ordered Sn₀.₂₅Ge₀.₇₅S [Pm, #6] / optB88-vdW / reciprocal of the direction-averaged inverse hole effective mass: 0.444 m₀ / VRH shear modulus G: 17.53 GPa / Young's modulus (Voigt–Reuss–Hill average): 42.59 GPa / ν_VRH: 0.215
HfSiO₄ [Cmmm, #65], under biaxial strain of +2.4% in the (001) plane / GW (G0W0 from PBE) / theoretical band gap: 3.50 eV [experiment: unstrained HfSiO4 (amorphous): band gap = 6.0 eV]
Sr₂AlNbO₆ [P4/mmm, #123] / PBE / reciprocal of the direction-averaged inverse hole effective mass: 1.340 m₀
ScAl₂N₃ [P6₃mc, #186], at the lattice parameters of GaAl₂N₃ / PBEsol (remark: without LO-TO splitting) / maximum zone-center phonon frequency (no LO-TO splitting): 875 cm-1
ZnSiN₂ [P6̄m2, #187] / optB86b-vdW / atomic volume: 11.7 Å3/atom
HfZrSiGe [Pmma], on the lattice of HfTiSiGe / r2SCAN / DOS within ~0.4 eV of E_F: 0.384 states/eV per atom
TiReFeRh [P4mm] / LDA / atomic volume: 13.1 Å3/atom
MoO₃, ultrathin sheet, biaxially strained in plane by +1.5% / PBEsol / average nearest-neighbour interatomic distance: 1.764 Å / vertical distance between the top and bottom atoms: 6.174 Å / smallest first-neighbour distance of molybdenum: 1.673 Å / maximum distance from Mo to its first-shell neighbors: 2.176 Å